DFT results

[DFT-r2SCAN] Mg3CuO4 (Pm-3m), (210) surface, CuMgO2 termination above Mg2O2: work function Φ = 4.38 eV